r2SCAN+D3(BJ) gives C28H32CdO9 [C2, #5] (3 GPa) (remark: doubtful) a hole mass (harmonic mean over directions) of 5.290 m_e.

DFT (PBEsol) gives LaScAl2O6 [Imm2] (-1.6% biaxial strain in the (001) plane) a hole mass (harmonic mean over directions) of 1.026 m_e, an energy relative to the unstrained cell of 6.734 meV/atom and a mean in-plane stress, positive in tension of -6.445 GPa.

HSE06 hybrid DFT predicts that Zr3TiO8 [P-43m, #215] ((001)-plane biaxial strain: +1.2%) (remark: doubtful) has a hole mass (harmonic mean over directions) of 2.604 m_e.

mBEEF gives Cs3ErV2O8 [P-3m1] a hole mass (harmonic mean over directions) of 2.900 m_e and a largest spin moment on one atom of 2.800 μB.